Computed values

* aqueous species Pt(C2O4)2²⁻, square planar, singlet, ligand bound by 4 carboxyl O; ligand, in any protonation state: oxalate: B3LYP-D4/C-PCM with 12 explicit outer waters mean bond length from Pt to the ligand's carboxyl O 2.027 Å, number of hydrogen bonds donated to the outer waters 0.00, number of hydrogen bonds accepted from the outer waters 9